Calculated properties

Zr5Sn3N (P63/mcm) was studied in r2SCAN, where its density equals 7.67 g/cm³, its energy above competing phases equals -14 meV/atom, its cohesive energy equals 5.71 eV/atom and its states at Fermi level equals 0.50 per eV per atom. Tm2Ta3Si4 (P21/c) was studied in r2SCAN, where its shear modulus equals 111 GPa and its Young's modulus equals 271 GPa. Within r2SCAN+U, GaNbO4 (gallium niobate) (No. 109) (remark: with a line 83% as strong at 278 cm⁻¹) is found to have a frequency of the strongest infrared line of 174 cm⁻¹. Within r2SCAN, Hf7Rh3 (No. 123) is found to have a density of 13.69 g/cm³, an energy above competing phases of 9 meV/atom, a cohesive energy of 6.70 eV/atom and a states at Fermi level of 0.86 per eV per atom. alpha-sodium aluminate was studied in r2SCAN, where its bulk modulus equals 150 GPa. Within r2SCAN+rVV10, PrBiSe2 (No. 166) is found to have a density of 6.21 g/cm³, an energy above competing phases of 306 meV/atom and a states at Fermi level of 0.21 per eV per atom. HfNi5 (F-43m) was studied in r2SCAN, where its energy of formation equals -0.32 eV per atom. Lu3ZrO (Pm-3m) was studied in r2SCAN+rVV10, where its shear modulus equals 40 GPa and its Young's modulus equals 104 GPa.